First-principles data

crystal  symmetry  method  calculated E_gap [eV]
Bi2Mg10Te7  C2, #5  hybrid DFT (HSE06)  2.21